{"formula": "CHKN2", "sg": "P212121", "case": "(001) surface, ending in H (out of CNH) over N, KC, N, K, N, CN (out of CNH) and H, from the bulk band edges", "xc": "HSE", "electron affinity χ [eV]": 0.14}
{"formula": "monoclinic CuN2H6Br (010)", "sg": "C2/c", "case": "top layer 2 H, then H2Br, from the bulk band edges", "xc": "HSE", "electron affinity χ [eV]": 1.16}
{"formula": "orthorhombic Ni2Ca3O7 (100)", "sg": "Cmc21", "case": "top layer O, then Ca, from the bulk band edges", "xc": "r²SCAN", "electron affinity χ [eV]": 4.00}
{"formula": "triclinic Ge7Si25 (110)", "sg": "P1", "case": "top layer GeSi7, then 8 Si, from the bulk band edges", "xc": "r²SCAN", "electron affinity χ [eV]": 4.20}
{"formula": "tetragonal Ti2Ba3S7 (110)", "sg": "I4/mmm", "case": "top layer a half layer of S, then Ba3Ti2S3, from the bulk band edges", "xc": "r²SCAN", "electron affinity χ [eV]": 5.44}
{"formula": "cubic BiCs3O3 (100)", "sg": "P213", "case": "top layer Cs2O, then O, from the bulk band edges", "xc": "HSE", "electron affinity χ [eV]": -0.23}
{"formula": "orthorhombic CuYCaSe3 (001)", "sg": "Cmcm", "case": "top layer a half layer of CaCuSe, then Se, from the bulk band edges", "xc": "r²SCAN", "electron affinity χ [eV]": 3.88}
{"formula": "tetragonal Cu2SrO4 (110)", "sg": "I41/a", "case": "top layer a half layer of Sr, then O, from the bulk band edges", "xc": "HSE", "electron affinity χ [eV]": 4.16}
{"formula": "monoclinic sodium ditellurite (100)", "sg": "C2/c", "case": "top layer O, then NaO, from the bulk band edges", "xc": "r²SCAN", "electron affinity χ [eV]": 2.33}
{"formula": "monoclinic GeSb4S7 (001)", "sg": "P21/m", "case": "top layer S, then Ge, from the bulk band edges", "xc": "HSE", "electron affinity χ [eV]": 4.23}
{"formula": "monoclinic Ag2B2Se3S (001)", "sg": "C2", "case": "top layer a half layer of S, then B, from the bulk band edges", "xc": "r²SCAN", "electron affinity χ [eV]": 3.80}
{"formula": "MgNi2O4", "sg": "I41/a", "case": "(001) surface, ending in Mg over 2 O, from the bulk band edges", "xc": "r²SCAN", "electron affinity χ [eV]": 4.22}
{"formula": "monoclinic arsenic(III) selenide (201)", "sg": "C2/m", "case": "top layer Se, then Se and As, from the bulk band edges", "xc": "HSE", "electron affinity χ [eV]": 4.43}
{"formula": "ZrS", "sg": "I41md", "case": "(001) surface, ending in S over Zr, from the bulk band edges", "xc": "HSE", "electron affinity χ [eV]": 4.04}
{"formula": "trigonal Bi2CaBa3O9 (01-12)", "sg": "P-3m1", "case": "top layer a half layer of O, then BaBi, from the bulk band edges", "xc": "HSE", "electron affinity χ [eV]": 4.95}
{"formula": "tetragonal Sn2KBr5 (102)", "sg": "I4/mcm", "case": "top layer Sn, then Br, from the bulk band edges", "xc": "HSE", "electron affinity χ [eV]": 3.39}
{"formula": "tetragonal CsAuI3 perovskite", "sg": "I4/mmm", "case": "(101) surface, ending in half a plane of Cs over 2 I, from the bulk band edges", "xc": "HSE", "electron affinity χ [eV]": 5.19}
{"formula": "trigonal GaGeO3 (0001)", "sg": "P-31m", "case": "top layer Ge, then 3 O, from the bulk band edges", "xc": "r²SCAN", "electron affinity χ [eV]": 3.55}
{"formula": "rhombohedral HoNaSe2 (10-14)", "sg": "R-3m", "case": "top layer HoNaSe2, then HoNaSe2, from the bulk band edges", "xc": "r²SCAN+rVV10", "remark": "4f levels left out", "electron affinity χ [eV]": 3.07}
{"formula": "InOF", "sg": "Fddd", "case": "(001) surface, ending in half a plane of F over O, from the bulk band edges", "xc": "r²SCAN", "electron affinity χ [eV]": 6.42}
{"formula": "monoclinic MoSmO4F (001)", "sg": "P21/c", "case": "top layer O, then F (out of OF), O (out of OF) and Mo, from the bulk band edges", "xc": "r²SCAN", "remark": "4f levels left out", "electron affinity χ [eV]": 4.66}
{"formula": "rhombohedral Al3NaCs2F12 (0001)", "sg": "R-3m", "case": "top layer a half layer of Na, then Cs, from the bulk band edges", "xc": "r²SCAN", "electron affinity χ [eV]": -1.07}
{"formula": "tetragonal ordered Mg0.8Cd0.2S (1110)", "sg": "I-4m2", "case": "top layer Mg4CdS5, then Mg4CdS5, from the bulk band edges", "xc": "HSE", "electron affinity χ [eV]": 3.25}
{"formula": "C6H6Cl2FeN2S2", "sg": "C2/c", "case": "(100) surface, ending in H over C, from the bulk band edges", "xc": "r²SCAN+rVV10", "electron affinity χ [eV]": 1.94}
{"formula": "triclinic C26H36Cd2N2S6 (010)", "sg": "P-1", "case": "top layer H, then Cd, from the bulk band edges", "xc": "r²SCAN+rVV10", "electron affinity χ [eV]": 2.59}
{"formula": "tetragonal Al3AgAs2Te2 (001)", "sg": "P-4m2", "case": "top layer a half layer of Ag, then Te, from the bulk band edges", "xc": "HSE", "electron affinity χ [eV]": 3.14}
{"formula": "Ca3SiO", "sg": "Pm-3m", "case": "(110) surface, ending in half a plane of Ca over CaSiO, from the bulk band edges", "xc": "HSE", "remark": "The ionisation energy lies outside the usual range, so it may be wrong", "electron affinity χ [eV]": 1.19}
{"formula": "monoclinic titanium(IV) carbonate (011)", "sg": "P21/c", "case": "top layer O (out of CO), then C (out of CO) and O, from the bulk band edges", "xc": "HSE", "electron affinity χ [eV]": 6.26}
{"formula": "Sn2S3", "sg": "P21/m", "case": "(100) surface, ending in S (out of SnS) over Sn, from the bulk band edges", "lab value": "Sn2S3 (Pnma): electron affinity 3.56 eV (single crystal, 300 K, XPS and IPES)", "xc": "HSE", "electron affinity χ [eV]": 5.31}
{"formula": "YAB (YAl3(BO3)4)", "sg": "R32", "case": "(01-12) surface, ending in O over AlBO (out of YAlB2O2), O and O, from the bulk band edges", "xc": "r²SCAN", "electron affinity χ [eV]": 1.60}
{"formula": "hexagonal Nb2SrBa3O9 (0001)", "sg": "P63/m", "case": "top layer a half layer of Sr, then 3 O, from the bulk band edges", "xc": "HSE", "electron affinity χ [eV]": -0.86}
{"formula": "monoclinic SrGe2F6 (110)", "sg": "C2/m", "case": "top layer F, then Ge, from the bulk band edges", "xc": "HSE", "electron affinity χ [eV]": 1.88}